{"compound": "YZnNpO₆", "space_group": "#163", "method": "r²SCAN shifted to the HSE06 gap", "refractive index at long wavelengths": 2.16, "electronic permittivity": 4.68, "refractive index at 589 nm": 2.26, "birefringence at long wavelengths": 0.100, "birefringence at 589 nm": 0.122, "Abbe number": 14}
{"compound": "CsAgPdF₆", "space_group": "#149", "method": "r²SCAN shifted to the HSE06 gap", "refractive index at long wavelengths": 1.64, "electronic permittivity": 2.68, "refractive index at 589 nm": 1.71, "birefringence at long wavelengths": 0.113, "birefringence at 589 nm": 0.191, "Abbe number": 6.7}
{"compound": "Rb₂Ca(CO₃)₂", "space_group": "#166", "method": "r²SCAN shifted to the HSE06 gap", "refractive index at long wavelengths": 1.60, "electronic permittivity": 2.55, "refractive index at 589 nm": 1.61, "birefringence at long wavelengths": 0.141, "birefringence at 589 nm": 0.148, "Abbe number": 66}
{"compound": "wurtzstannite Cu₂HgGeS₄", "method": "r²SCAN shifted to the HSE06 gap", "refractive index at long wavelengths": 2.85, "electronic permittivity": 8.15, "refractive index at 589 nm": 3.03, "birefringence at long wavelengths": 0.109, "birefringence at 589 nm": 0.129, "onset of direct absorption at 1 per μm [eV]": 1.23}
{"compound": "MgCdZn₂S₄", "space_group": "#121", "method": "r²SCAN shifted to the HSE06 gap", "refractive index at long wavelengths": 2.21, "electronic permittivity": 4.87, "refractive index at 589 nm": 2.30, "birefringence at long wavelengths": 0.004, "birefringence at 589 nm": 0.005, "Abbe number": 17}
{"compound": "Rb₄Br₃F", "space_group": "#13", "method": "r²SCAN+rVV10 shifted to the HSE06 gap", "refractive index at long wavelengths": 1.58, "electronic permittivity": 2.50, "refractive index at 589 nm": 1.60, "birefringence at long wavelengths": 0.007, "birefringence at 589 nm": 0.007, "Abbe number": 41}
{"compound": "Rb₃Ca₂PbF₉", "space_group": "#164", "method": "r²SCAN shifted to the HSE06 gap", "refractive index at long wavelengths": 1.51, "electronic permittivity": 2.27, "refractive index at 589 nm": 1.52, "birefringence at long wavelengths": 0.000, "birefringence at 589 nm": 0.000, "Abbe number": 55}
{"compound": "C₄H₁₀ClN", "space_group": "#62", "method": "r²SCAN+rVV10 shifted to the HSE06 gap", "refractive index at long wavelengths": 1.59, "electronic permittivity": 2.53, "refractive index at 589 nm": 1.61, "birefringence at long wavelengths": 0.023, "birefringence at 589 nm": 0.024, "Abbe number": 61}
{"compound": "CsNaZnCl4", "space_group": "P21/m", "method": "r²SCAN+rVV10 shifted to the HSE06 gap", "refractive index at long wavelengths": 1.65, "electronic permittivity": 2.73, "refractive index at 589 nm": 1.67, "birefringence at long wavelengths": 0.019, "birefringence at 589 nm": 0.020, "Abbe number": 47}
{"compound": "CeMn2GaO6", "space_group": "R3", "method": "r²SCAN+U shifted to the HSE06 gap", "refractive index at long wavelengths": 3.30, "electronic permittivity": 10.9, "refractive index at 589 nm": 3.24, "birefringence at long wavelengths": 0.127, "birefringence at 589 nm": 0.756, "onset of direct absorption at 1 per μm [eV]": 0.99}
{"compound": "ZnP", "space_group": "#61", "method": "r²SCAN shifted to the HSE06 gap", "refractive index at long wavelengths": 3.51, "electronic permittivity": 12.3, "refractive index at 589 nm": 4.18, "birefringence at long wavelengths": 0.297, "birefringence at 589 nm": 0.443, "onset of direct absorption at 1 per μm [eV]": 1.84}
{"compound": "C₁₄H₁₈O₈", "space_group": "#4", "method": "r²SCAN+rVV10 shifted to the HSE06 gap", "refractive index at long wavelengths": 1.59, "electronic permittivity": 2.53, "refractive index at 589 nm": 1.61, "birefringence at long wavelengths": 0.064, "birefringence at 589 nm": 0.072, "Abbe number": 54}
{"compound": "LiGa₄I₅", "space_group": "#79", "method": "r²SCAN+rVV10 shifted to the HSE06 gap", "refractive index at long wavelengths": 2.70, "electronic permittivity": 7.30, "refractive index at 589 nm": 3.10, "birefringence at long wavelengths": 0.059, "birefringence at 589 nm": 0.152, "onset of direct absorption at 1 per μm [eV]": 2.26}
{"compound": "TlTaOBr₂Cl₂", "space_group": "#5", "method": "r²SCAN+rVV10 shifted to the HSE06 gap", "refractive index at long wavelengths": 2.20, "electronic permittivity": 4.83, "refractive index at 589 nm": 2.34, "birefringence at long wavelengths": 0.141, "birefringence at 589 nm": 0.221, "onset of direct absorption at 1 per μm [eV]": 2.82}
{"compound": "KAlTiO4", "space_group": "P31c", "method": "r²SCAN shifted to the HSE06 gap", "refractive index at long wavelengths": 1.67, "electronic permittivity": 2.79, "refractive index at 589 nm": 1.70, "birefringence at long wavelengths": 0.003, "birefringence at 589 nm": 0.002, "Abbe number": 39}
{"compound": "K₄(O₂)Br₃", "space_group": "#15", "method": "r²SCAN+rVV10 shifted to the HSE06 gap", "refractive index at long wavelengths": 1.54, "electronic permittivity": 2.38, "refractive index at 589 nm": 1.56, "birefringence at long wavelengths": 0.027, "birefringence at 589 nm": 0.029, "Abbe number": 46}